DFT results

compound & symmetry & theory & calculated energy gap [eV] \\
\hline
Ag2S3Si & Cmc21 & DD-r²SCANH with spin-orbit coupling & 2.81 \\